We ran RPBE//r2SCAN+rVV10 on the etch step (*O)2SiF2 + Cl2(g) → (*O)SiClF2 + *OCl (Cl2 breaking the Si-O back bond; once the site has reacted with 1 HF) on OH-terminated amorphous SiO2 (4.1 OH nm⁻²) (at the Si that starts bonded to F at 1.57, F at 1.58, O at 1.61 and O at 1.61 Å, whose 1.61 Å bond breaks, 1.45 nm² cell) (remark: not checked against measurements; one patch of a glass that a learned potential made; one site of one small amorphous model; the surface is metastable, as it has a lower form) and found that its adsorption energy before reaction (negative if bound) is 0.10 eV, its reaction energy (from the separated reactants to the product) is 0.99 eV and its reaction energy (from the separated reactants to the product, at the best site found) is 1.24 eV.

When the ligand transfer F* + Si(CH3)3(NMe2) → NMe2* + SiF(CH3)3, which hands NMe2 to a top Hf atom (originally bonded to 5 F and 1 O) on amorphous HfO2 film surface carrying 6.7 fluorine atoms per nm² (1.19 nm² cell) is calculated with r2SCAN+rVV10 (remark: not checked against measurements; one patch of a glass that a learned potential made; the surface is metastable, as it has a lower form), the adsorption energy before reaction (negative if bound) is -1.20 eV, the reaction energy (from the separated reactants to the adsorbed products, before desorption) is -0.48 eV and the reaction energy (from the separated reactants to the separated products, in the surface's lowest form found) is -0.33 eV.

We ran RPBE//r2SCAN+rVV10 on the etch step CCl4(g) → CCl3 (on 2 Pd) + Cl (on 3 Pd), where the CCl3 is held only through its Cl, with no bond from its C to the surface (CCl4 breaking its C-Cl bond) on clean Pd(111) (1.05 nm² cell) (remark: not checked against measurements; its electronic state is in doubt) and found that its adsorption energy before reaction (negative if bound) is 0.57 eV.

When the reaction PH3(g) + H* → PH2* + H2(g) (exchange with a surface group; the two bonds swap partners) at a surface Si atom on H-covered Si(001)-2×1, with one C atom just under the site (2.36 nm² cell) is calculated with RPBE//r2SCAN+rVV10 (remark: not checked against measurements), the adsorption energy before reaction (negative if bound) is 0.14 eV, the reaction energy (from the separated reactants to the separated products) is 0.05 eV, the reaction energy (from the separated reactants to the adsorbed products, before desorption) is 0.06 eV and the desorption energy of the gaseous product is -0.01 eV.

We ran r2SCAN+rVV10 on the reaction AsH3(g) + H* → AsH2* + H2(g) (exchange with a surface group; the molecule's H atom bonds to the surface group's H atom, and the rest of the molecule stays on the surface) at a surface P atom on H-covered InP(001)-2×2 (one H on each dimer, 1.39 nm² cell) (remark: not checked against measurements) and found that its adsorption energy before reaction (negative if bound) is -0.35 eV, its reaction energy (from the separated reactants to the separated products) is 0.39 eV, its reaction energy (from the separated reactants to the adsorbed products, before desorption) is 0.31 eV and its desorption energy of the gaseous product is 0.08 eV.

When the reaction SiHCl3(g) → SiHCl2* + Cl* (dissociative adsorption; the two halves go to the two atoms of one dimer) at whichever two nearby dimer atoms give the lowest path (bare Si and bare Si) on clean Si(001)-2×1, calculated in a cell of four dimers (1.18 nm² cell) is calculated with RPBE//r2SCAN+rVV10 (remark: not checked against measurements), the adsorption energy before reaction (negative if bound) is 0.15 eV and the reaction energy (from the separated reactants to the product) is -1.52 eV.

We ran ωB97M-V//r2SCAN+rVV10 on the ligand transfer F* + BCl3 → Cl* + BFCl2, which hands Cl to a top Al atom (originally bonded to 6 F; already with 2 Cl in place of as many F) on six-coordinate site of α-AlF3(01-12) (1.92 nm² cell) (remark: not checked against measurements) and found that its adsorption energy before reaction (negative if bound) is -1.11 eV and its reaction energy (from the separated reactants to the adsorbed products, before desorption) is 1.53 eV.

We ran rev-vdW-DF2//r2SCAN+rVV10 on the etch step (*N)3SiF + HF(g) → (*N)2SiF2 + *NH (HF breaking the Si-N back bond) on amorphous Si3N4 with 4.3 NH2 and 4.3 NH per nm² (at the Si that starts bonded to F at 1.60, N at 1.73, N at 1.76 and N at 1.78 Å, whose 1.78 Å bond breaks, 1.16 nm² cell) (remark: not checked against measurements; one patch of a glass that a learned potential made; one site of one small amorphous model; the surface is metastable, as it has a lower form) and found that its adsorption energy before reaction (negative if bound) is -0.75 eV.

When the ligand transfer F* + AlCl(CH3)2 → Cl* + AlF(CH3)2, which hands Cl to a top La atom (originally bonded to 9 F) on (0001)-oriented LaF3 surface (1.33 nm² cell) is calculated with ωB97M-V//r2SCAN+rVV10 (remark: not checked against measurements), the adsorption energy before reaction (negative if bound) is -1.92 eV, the reaction energy (from the separated reactants to the separated products) is -0.44 eV, the reaction energy (from the separated reactants to the adsorbed products, before desorption) is -2.54 eV and the desorption energy of the gaseous product is 2.11 eV.

When the reaction SiH3CH3(g) → SiH3* + CH3* (dissociative adsorption; SiH3 goes to the Ge atom and CH3 to the Si atom) at the two atoms of one dimer (bare Si and bare Ge) on H-terminated Si(001)-(2×1) except at the reaction site (2.36 nm² cell) is calculated with ωB97M-V//r2SCAN+rVV10 with a CCSD(T) cluster correction (remark: not checked against measurements), the adsorption energy before reaction (negative if bound) is -0.55 eV and the reaction energy (from the separated reactants to the product) is -2.28 eV.

When the reaction MoO2Cl2 → MoO2Cl* + Cl* (dissociative adsorption) on clean Au(111) (1.16 nm² cell) is calculated with rev-vdW-DF2//r2SCAN+rVV10 (remark: not checked against measurements), the adsorption energy before reaction (negative if bound) is -0.42 eV and the reaction energy (from the separated reactants to the product) is -0.09 eV.

When the reaction SiH4(g) → SiH3* + H* (dissociative adsorption; SiH3 goes to the P atom and H to the Si atom) at the two atoms of one dimer (bare Si and bare P) on clean Si(001)-(2×1) (2.36 nm² cell) is calculated with HSE06-D3(BJ)//r2SCAN+rVV10 (remark: not checked against measurements; its electronic state is in doubt), the adsorption energy before reaction (negative if bound) is -0.12 eV and the reaction energy (from the separated reactants to the product) is -1.68 eV.

We ran rev-vdW-DF2//r2SCAN+rVV10 on the reaction O-H* + GaMe3 → O-GaMe2* + CH4 (first ligand exchange) on Ge(100)-(2×1) with 0.5 ML OH and 0.5 ML H, one of each per dimer, every OH on the same side of the dimer row (1.28 nm² cell) (remark: not checked against measurements) and found that its adsorption energy before reaction (negative if bound) is -0.89 eV, its reaction energy (from the separated reactants to the separated products) is -1.29 eV, its reaction energy (from the separated reactants to the separated products, at the best site found) is -1.51 eV, its reaction energy (from the separated reactants to the adsorbed products, before desorption) is -1.45 eV and its desorption energy of the gaseous product is 0.16 eV.

When the ligand transfer O* + CCl4 → O-CCl3* + Cl*, which hands Cl to a top Ga atom (originally bonded to 3 O) on bare beta-Ga2O3(010) (1.37 nm² cell) is calculated with RPBE//r2SCAN+rVV10 (remark: not checked against measurements; the surface is metastable, as it has a lower form), the adsorption energy before reaction (negative if bound) is 0.27 eV and the reaction energy (from the separated reactants to the product) is -2.12 eV.

When the reaction HfCl4 → HfCl3* + Cl* (dissociative adsorption) on bare rutile TiO2(110) (1.15 nm² cell) is calculated with RPBE//r2SCAN+rVV10 (remark: not checked against measurements; sensitive to the slab's thickness), the adsorption energy before reaction (negative if bound) is 0.05 eV, the reaction energy (from the separated reactants to the product) is -0.22 eV and the reaction energy (from the separated reactants to the product, at the best site found) is -0.72 eV.

We ran RPBE//r2SCAN+rVV10 on the reaction O-HfCl3* + H2O → O-HfCl2(OH)* + HCl (co-reactant's ligand exchange; following O-H* + HfCl4 → O-HfCl3* + HCl; the grafted Hf is bonded to two O and one OH of the surface) on hydroxylated monoclinic ZrO2(-111) with 4.5 bridging OH/nm² (1.33 nm² cell) (remark: not checked against measurements) and found that its adsorption energy before reaction (negative if bound) is -0.71 eV, its reaction energy (from the separated reactants to the separated products) is 0.41 eV and its reaction energy (from the separated reactants to the separated products, at the best site found) is -0.01 eV.

We ran ωB97M-V//r2SCAN+rVV10 on the etch step HF(g) → F (on 1 W) + H (on 1 O) (HF splitting its H-F bond, starting over W and O) on WO3(001) (monoclinic phase, bare surface) (1.08 nm² cell) (remark: not checked against measurements) and found that its adsorption energy before reaction (negative if bound) is -0.73 eV and its reaction energy (from the separated reactants to the product) is -0.55 eV.

When the reaction Mg(C5H5)2(g) → MgC5H5* + C5H5* (dissociative adsorption; MgC5H5 goes to the As atom and C5H5 to the Ga atom) at two bonded surface atoms (bare Ga and bare As) on clean GaAs(110) surface (1.35 nm² cell) is calculated with r2SCAN+rVV10 (remark: not checked against measurements), the adsorption energy before reaction (negative if bound) is -0.81 eV and the reaction energy (from the separated reactants to the product) is -0.69 eV.

We ran rev-vdW-DF2//r2SCAN+rVV10 on the reaction OH* + EtSH → SEt* + H2O (surface group's replacement) on hydroxylated MgO(111) with 13.1 μ-OH per nm² (0.91 nm² cell) (remark: not checked against measurements) and found that its adsorption energy before reaction (negative if bound) is -0.36 eV.

When the reaction N2H4 → NH2* + NH2* (dissociative adsorption) on bare Ru(0001) (1.01 nm² cell) is calculated with RPBE//r2SCAN+rVV10 (remark: not checked against measurements), the adsorption energy before reaction (negative if bound) is -0.76 eV and the reaction energy (from the separated reactants to the product) is -2.30 eV.

When the etch step *Zn + *OH + HI(g) → *Zn-I + H2O(g) (HI turning OH into H2O, with its I going to Zn) on amorphous InGaZnO4 surface with an OH density of 6.9 nm⁻² (1.16 nm² cell) is calculated with ωB97M-V//r2SCAN+rVV10 (remark: not checked against measurements; one patch of a glass that a learned potential made; the surface is metastable, as it has a lower form), the adsorption energy before reaction (negative if bound) is -0.42 eV, the reaction energy (from the separated reactants to the separated products) is -1.04 eV, the reaction energy (from the separated reactants to the adsorbed products, before desorption) is -1.29 eV and the desorption energy of the gaseous product is 0.24 eV.